Calculated properties

orthorhombic SrPbHf₂O₆ in #44 | r²SCAN | heat of formation: -3.3 eV atom⁻¹
CdHgZn3Se5 in Imm2 | DFT-LDA | heat of formation: -0.5 eV atom⁻¹